Calculated properties

Formula, Case, Theory, Remark, Thermochemical threshold energy at 0 K [eV]
the gas-phase ion-pair formation e⁻ + CHFBrI → CHFI⁺ + Br⁻ + e⁻, -, CCSD(T)//ωB97X-D3(BJ), not checked against measurements, 7.52
gas-phase dissociative ionization e⁻ + SiF2(NEtMe) → SiF(NEtMe) + F⁺ + 2 e⁻, -, B2GP-PLYP-D3(BJ)//ωB97X-D3(BJ), not checked against measurements, 21.85
gas-phase dissociative ionization e⁻ + ZnMe(OSiH3) → ZnMe + SiH3O⁺ (rearranged) + 2 e⁻, -, r2SCAN-D4//ωB97X-D3(BJ), not checked against measurements, 10.89
gas-phase dissociative ionization e⁻ + TiCp(OH) → Ti(OH) + Cp⁺ + 2 e⁻, -, r2SCAN-D4//ωB97X-D3(BJ), not checked against measurements; a ground state's spin is unsure, 12.59
ion-pair production in the gas phase (e + TaOCl₂ → TaOCl⁺ + Cl⁻ + e), -, ωB97M-V//ωB97X-D3(BJ), not checked against measurements, 9.64
electron-impact cracking of Pt(CO)₂ gas to Pt(CO)⁺ + CO + 2e⁻, -, ωB97M-V//ωB97X-D3(BJ), "not checked against measurements; unsure, as CCSD(T) disagrees", 10.85
PbCl₂ + O⁻ channel of DEA to gaseous PbOCl₂, -, PBE0-D3(BJ)//ωB97X-D3(BJ), not checked against measurements, -0.53
PdCl⁺ + O + 2e⁻ channel in electron ionization of gaseous PdOCl, -, r2SCAN-D4//ωB97X-D3(BJ), not checked against measurements, 12.79
the gas-phase dissociative ionization e⁻ + CF3COMe → CF3CO + CH3⁺ + 2 e⁻, "parent molecule: 1,1,1-trifluoroacetone", B2GP-PLYP-D3(BJ)//ωB97X-D3(BJ), this method's mean absolute error is over its lab check's limit, 13.48
gas-phase dissociative ionization e⁻ + SnMe(NH2)2 → Sn(NH2)2 + CH3⁺ + 2 e⁻, -, r2SCAN-D4//ωB97X-D3(BJ), not checked against measurements, 10.97
gas-phase ion-pair formation e⁻ + TaCl(OEt) → TaCl⁻ + OEt⁺ (rearranged) + e⁻, -, r2SCAN-D4//ωB97X-D3(BJ), not checked against measurements; a ground state's spin is unsure, 10.73
gas-phase dissociative ionization e⁻ + Mo(PhEt)2 → Mo(PhEt) + PhEt⁺ + 2 e⁻, PhEt: ethylbenzene, PBE0-D3(BJ)//ωB97X-D3(BJ), not checked against measurements, 12.14
gas-phase ion-pair formation e⁻ + GeH2(PMe3) → GeH(PMe3)⁺ + H⁻ + e⁻, -, B2GP-PLYP-D3(BJ)//ωB97X-D3(BJ), not checked against measurements, 8.44
gas-phase dissociative ionization e⁻ + SnH3(OSiMe3) → SnH3 + OSiMe3⁺ (rearranged) + 2 e⁻, -, B2GP-PLYP-D3(BJ)//ωB97X-D3(BJ), not checked against measurements, 10.06
the gas-phase dissociative ionization e⁻ + Hf(OtBu)3 → Hf(OtBu)2⁺ + OtBu + 2 e⁻, -, PBE0-D3(BJ)//ωB97X-D3(BJ), not checked against measurements, 10.68
SeF + F⁻ channel of DEA to gaseous SeF₂, -, PBE0-D3(BJ)//ωB97X-D3(BJ), not checked against measurements, 0.25